Simulation summary

| Compound | Symmetry | Case | Functional | Remark | Result |
|---|---|---|---|---|---|
| Ag2GeS2Se | Cmc21 | (110) surface, 18.0 Å film | PET-OMat-S (machine-learned potential) | - | surface energy 0.2 J/m2 |
| cubic Fr2HgF6 | Fm-3m, #225 | neutral Hg interstitial, 36-atom cell | DFT-r2SCAN | doubtful: the average over energy may be far from the value at the Fermi level itself, and can even change the other way | density of states within about 0.4 eV of the Fermi level 0.477 states/eV per atom |
| triclinic Mg4CdHgSe6 | P1, #1 | - | DFT-HSE06 | - | electron effective mass 0.19 m_e |
| trigonal CaAlSiH(11-20) surface | P3m1, #156 | 6.2 Å film | r2SCAN+rVV10 | - | ionization potential 4.4 eV |
| Hf4InC2As | P-6m2 | (11-20) surface, 6.7 Å film | r2SCAN+SOC | - | density of states within about 0.2 eV of the Fermi level 0.533 states/eV per atom |
| tetragonal RuCo2Al3(110) surface | P4/mmm, #123 | 6.1 Å film | DFT-r2SCAN | doubtful: the cells may be in different spin or electronic states, so their differences needn't come from the stated change | density of states within about 0.2 eV of the Fermi level 0.735 states/eV per atom |
| triclinic SbAlTe3(001) surface | P-1, #2 | 21.5 Å film | N12-SX | doubtful: it includes the strain energy of another functional's geometry | surface energy 0.0 J/m2 |
| Ti2NiAl | I4/mmm | (100) surface, 4.1 Å film | DFT-HSE06 | - | work function 4.1 eV |
| rhombohedral MnPdS2(11-20) surface | R-3m, #166 | 9.3 Å film | DFT-PBEsol | - | magnetic moment 0.5 μB/atom |
| PtTeSe4 | P-1 | sheet, 3 layers | optB88-vdW | - | ionization potential 5.2 eV |
| tetragonal Ru3RhAl4(100) surface | I4/mmm, #139 | 4.2 Å film | PET-OMAD-S (machine-learned potential) | - | surface energy 2.4 J/m2 |
| trigonal Ta2Ru | P-3m1, #164 | Nb incorporated on the Ta sublattice (next to 5 Ru and 3 Ta), 1 in 24 | DFT-HSE06 | - | density of states within about 0.4 eV of the Fermi level 0.283 states/eV per atom |
| monoclinic AgCu2 | C2/m, #12 | Pt incorporated on the Ag sublattice (13-fold site), 1 in 12 | DFT-HSE06 | - | density of states within about 0.4 eV of the Fermi level 0.232 states/eV per atom |
| tetragonal HfCuGe2(101) surface | P4/nmm, #129 | 6.9 Å film | rev-vdW-DF2 | doubtful: it includes the strain energy of another functional's geometry | surface energy 1.7 J/m2 |
| tetragonal HfCuSi2(100) surface | P4/nmm, #129 | 5.5 Å film | r2SCAN+SOC | - | surface energy 2.1 J/m2 |
| orthorhombic CoCrP2 | Pmc21, #26 | neutral Co-on-P antisite (next to 2 Co, 4 Cr and 2 P), 32-atom cell | DFT-PBEsol | - | density of states within about 0.4 eV of the Fermi level 0.791 states/eV per atom; spin polarisation near the Fermi level -1.67 %; net spin moment of the cell 6.079 μB; largest spin moment on one atom 0.975 μB |
| tetragonal TaMo3 | P4/mmm, #123 | neutral vacant Mo site (next to 4 Mo and 4 Ta), 32-atom cell | r2SCAN+D3(BJ)-ATM+SOC | - | density of states within about 0.4 eV of the Fermi level 0.599 states/eV per atom |
| Ca3Mg3In2 | P-62m | neutral Mg-on-In antisite, 24-atom cell, from the pure elements | rev-vdW-DF2 | doubtful: it includes the strain energy of another functional's geometry | formation energy 0.9 eV |
| trigonal ordered Cd0.875Zn0.125S0.625Se0.375 | P3m1, #156 | As incorporated on the Se sublattice (site 1 of 3), 1 in 9 | DFT-r2SCAN | - | lattice constant a 4.162 Å; lattice constant c 27.57 Å; mean distance from the doped site to its 4 nearest neighbours 2.574 Å; change in volume per atom -0.186 % |
| Cd5SSe4 | I-4 | (100) surface, 19.1 Å film | DFT-HSE06 | - | ionization potential 6.2 eV |
| orthorhombic Ga2AlP2As | Pmm2, #25 | neutral vacant Ga site (site 4 of 4), 24-atom cell | DFT-HSE06 | doubtful | net spin moment of the cell 0.250 μB; largest spin moment on one atom 0.036 μB |
| orthorhombic W3Mo2Ni(010) surface | Amm2, #38 | 9.7 Å film | DFT-HSE06 | doubtful: it includes the strain energy of another functional's geometry | surface energy 3.4 J/m2 |
| cubic Ti6PdBi | Pm-3, #200 | Sb incorporated on the Bi sublattice, 1 in 4 | DFT-r2SCAN | - | substitution energy -1.2 eV |
| monoclinic BeHg4Se3TeS | C2, #5 | - | DFT-PBEsol | - | energy of mixing from BeHg4Se3Te2 and BeHg4Se3S2 in the Imm2 structure -0.038 meV/atom |
| rhombohedral CaMgSc4O8 | R3m, #160 | Ba incorporated on the Ca sublattice, 1 in 4 | evGW0@r2SCAN | - | calculated widest gap near the Fermi level 6.112 eV; calculated gap between filled and empty levels 6.112 eV |
| monoclinic Rb2CaSn2Se4 | C2/m, #12 | - | HSE12 | - | calculated band gap 1.3 eV |
| Sn3Ge5SeTe7 | P1 | neutral Sn vacancy (site 1 of 3), 32-atom cell, from the pure elements | DFT-HSE06 | doubtful: it includes the strain energy of another functional's geometry | formation energy 0.4 eV |
| tetragonal Hf2Ge | I4/mcm, #140 | Mg incorporated on the Ge sublattice, 1 in 8 | DFT (LDA) | doubtful: it includes the strain energy of another functional's geometry | substitution energy 3.3 eV |
| orthorhombic Sc2InN3 | Pmmm, #47 | neutral vacant N site (site 4 of 4), 48-atom cell | r2SCAN+D3(BJ)-ATM | - | calculated widest gap near the Fermi level 0.509 eV; calculated gap between filled and empty levels 0.000 eV |
| monoclinic In3Al2NP4 | Cm, #8 | neutral interstitial Li atom, 30-atom cell, from the pure elements | DFT-PBEsol | - | formation energy -0.2 eV |
| Ag4CuAuV2Te8 | I-4m2 | - | DSH | - | median energy of the optical transitions 4.580 eV |
| trigonal Zr2Ni12Si7 | P-3, #147 | Ga incorporated on the Si sublattice (6-fold site), 1 in 14 | WC | doubtful: it includes the strain energy of another functional's geometry | substitution energy 0.5 eV |